Computed values

- TaSe2 (R-3m), (10-110) surface, ending in half a plane of Se over Ta: r2SCAN+rVV10 mean tensile surface stress (τ11 + τ22)/2 0.3 N/m
- pyrite-type ZnS2, (110) surface, terminated by ZnS2 (out of Zn2S2) over S, from the bulk band edges: r²SCAN valence band maximum below the vacuum level 5.33 eV
- Ba3Sc(CO3)F7 (Cmcm), (110) surface, ending in Ba over 3 F, from the bulk band edges: r²SCAN E_vac − E_CBM 0.12 eV
- MoSeS (P-3m1), Se vacancy: DD-RSH-CAM (0/-) charge transition level above the VBM 0.72 eV, (0/-) charge transition level below the CBM 0.53 eV
- RbLiO (Pnma), (101) surface, terminated by 2 Rb over O: r²SCAN height of occupied surface states above the valence-band maximum (VBM) 0.35 eV, mean tensile surface stress (τ11 + τ22)/2 0.5 N/m
- Sr2V2O7 (C2/m), Ni_V: r2SCAN with HSE06 band edges emission FWHM at 300 K for electron capture in charge state 0 0.56 eV
- Nb3Te4 (P63/m), dilute solid solution of copper: r2SCAN+rVV10 (remark: it replaces Nb; with a chemical potential of -0.65 eV for the replaced atom) dissolution energy from the elemental solute 0.79 eV
- MgZn2O3 (Imm2), Li on Mg's site, in the growth that favours it most: r2SCAN with HSE06 band edges (remark: further charges may be stable) defect formation energy at mid-gap 0.72 eV
- K3Zn2F7 (I4/mmm), Gd on Zn's site: DD-RSH-CAM (remark: further charges may be stable; 4f levels left out) (+/0) charge transition level above the VBM 9.58 eV, (+/0) charge transition level below the CBM 1.67 eV
- SrTiO3, B_i diffusion, tetragonal, triply positive: RPA+ on HSE06's orbitals (remark: this method missed its lab check) activation energy for 3D migration 1.91 eV
- Sr2NbN3 (C2/c), H_i, at the defect's most favorable μ limit: r2SCAN with HSE06 band edges formation energy at the VBM for charge state +1 -1.15 eV, formation energy at the VBM for charge state -1 3.36 eV
- Nb2NiRuSn2 (I-42d), hole trapped by its own lattice distortion: r²SCAN (remark: no self-trapped carrier was found) E_trap 0.00 eV
- tetragonal SrHfO3 (I4/mcm), Ce_Sr: r2SCAN with HSE06 band edges (remark: The perfect crystal gains by a distortion that a defect or a carrier set off in another calculation, so it is probably unstable at 0 K, and these numbers are for the undistorted form) unpaired electron count at charge +2 0.00, unpaired electron count at charge +1 1, unpaired electron count at charge 0 2
- Zr3AlN (Cmcm), (010) surface, terminated by half a layer of Al over 2 Zr: r²SCAN mean tensile surface stress (τ11 + τ22)/2 1.9 N/m
- NiPd3Si4 (P21/m), (012) surface, terminated by 4 Si over NiPd3: r²SCAN γ_surf 1.29 J m⁻²
- FeInO3 (R-3c), chemically disordered alloy: r2SCAN+U enthalpy of formation -1.77 eV/atom